First-principles data

compound	symmetry	functional	result
monoclinic Na₄CuAuP₂	C2/m	r2SCAN	mean atomic volume 20.2 Å³/atom
trigonal YPt₂CuSi₂	P-3m1	r2SCAN	resistivity–mean free path product along the worst axis 26.1 ×10⁻¹⁶ Ω m²